DFT results

We ran r²SCAN+SOC on a neutral Au-on-Nb antisite (site 2 of 7) in Nb13Au3 in Amm2 (32-atom cell) and found that its density of states within about 0.4 eV of the Fermi level is 0.811 states/eV per atom.